First-principles data

Q: What does r2SCAN meta-GGA give for GaAl(BO3)2 (space group R-3)?
A: The calculated electronic band gap is 5.9 eV.

Q: What does r2SCAN+U give for NbMnF₆ (space group P1̄)?
A: The calculated electronic band gap is 0.8 eV.

Q: What does r2SCAN meta-GGA give for PrKO₂ (space group R3̄m) (remark: 4f levels left out)?
A: The calculated electronic band gap is 4.1 eV.

Task: estimate the r2SCAN meta-GGA result for Al₂Cs₂Sb₂O₇ (space group P3̄m1).
Answer: calculated electronic band gap 4.0 eV